Calculated properties

hybrid DFT (HSE06) predicts that a beryllium dopant on an aluminum site paired with a scandium dopant on an aluminum site in AlN (charge 0, spin 1/2, about C1 symmetry, nucleus: Al with 4 N at 1.86 to 1.89 Å, 1.89 Å from the atom with the most spin) (remark: the isotropic part lacks core polarization) has an isotropic hyperfine parameter a for ²⁷Al of -26.8 MHz and an axial part b of the aluminum-27 hyperfine interaction (A∥ = A_iso + 2b) of 1.03 MHz.